Calculated properties

Formula & Symmetry & Functional & Bulk modulus B [GPa] \\
\hline
orthorhombic Sc4As3Te & #65 & PBEsol & 87 \\